DFT results

The recoil ejection of H2O from the surface of fluorinated monoclinic HfO2(001), with 7.6 bridging F per nm², then modified (added HF: 5.7 per nm²) (H₂O launched as a whole along the outward normal, its O having 1 bond to surface Hf and lying 0.31 Å below the outermost atom, 1.06 nm² surface cell, T = 0 K) was studied in r²SCAN, where its d(O–Hf) for the bond to the surface before the kick equals 2.26 angstrom, its mean oxygen-hydrogen bond length within the group before the kick equals 0.98 angstrom, its Σq_Bader of the group before the kick equals 0.08 e, its pre-kick Bader charge of the kicked O equals -1.30 e and its avg. Bader charge (bonded Hf neighbors, pre-kick) equals 2.72 e.